DFT results

compound & space group & method & result \\
\hline
bismuth cobaltite (BiCoO3) & Pnma & r2SCAN+U & 44 component of the elastic stiffness tensor in Voigt notation 54.5 GPa; 55 component of the elastic stiffness tensor in Voigt notation 68.9 GPa; 66 component of the elastic stiffness tensor in Voigt notation 98.5 GPa \\
La5AlS4 & I4/m & r2SCAN+rVV10 & volume-normalized absorption cross section of a small nanosphere in water (400–700 nm) 29 μm²/μm³; volume-normalized absorption cross section of a small nanosphere in water (700–1350 nm) 11 μm²/μm³ \\
Pd3Au4Zn2 & Immm & r²SCAN & imaginary part of the interband dielectric function at 3 eV 9.0; imaginary part of the interband dielectric function at 5 eV 5.2 \\
KSn2VBr8 & P-1 & r2SCAN+U+rVV10 & valence-band separation Ev1 − Ev2 within the VBM spin channel 0.02 eV \\